When C1 Ca2 Ga1 Ni2 (space group Immm, #71) is calculated with HSE06 hybrid DFT, the DOS within ~0.4 eV of EF is 0.300 states/eV per atom.
We ran DFT (PBEsol) on a neutral Au vacancy (site 4 of 6) in BaAu12 (space group C2/m) (26-atom cell) and found that its DOS within ~0.4 eV of EF is 0.254 states/eV per atom.
When Sc substituting for Ti in L12 TiPd3 (space group Pm-3m) (1 in 8) is calculated with DFT (PBEsol) (remark: doubtful: the k-mesh, or the interpolation on it, may be too coarse), the DOS within ~0.4 eV of EF is 0.280 states/eV per atom.
We ran GFN1-xTB (tight binding) on SnSi7C2Ge6 (space group Imm2) and found that its DOS within ~0.4 eV of EF is 0.254 states/eV per atom.
We ran r2SCAN meta-GGA on a Rh-on-Ir substitution (next to 1 Au and 6 La) in Au1 Co1 Ir2 La6 (space group R3, #146) (1 in 6) and found that its DOS within ~0.4 eV of EF is 0.787 states/eV per atom.
When a Ni-on-Pt substitution (site 4 of 7) in Cu5 Pt7 (space group P4mm, #99) (7.14% Ni) is calculated with DFT (PBEsol), the DOS within ~0.4 eV of EF is 1.033 states/eV per atom, the spin polarization around the Fermi energy is -6.83 %, the total spin magnetic moment of the cell is 1.617 μ_B and the largest local spin magnetic moment μ_spin is 0.627 μ_B.
When neutral antisite Hf on the vanadium sublattice in Hf2 N3 V1 (space group P3̄m1, #164) (24-atom cell) is calculated with r2SCAN meta-GGA (remark: doubtful), the DOS within ~0.4 eV of EF is 0.394 states/eV per atom.
We ran r2SCAN meta-GGA on a Nb-on-Ti substitution in titanium disilicide (TiSi₂) (space group C2/c, #15) (1 in 10) and found that its DOS within ~0.4 eV of EF is 0.287 states/eV per atom.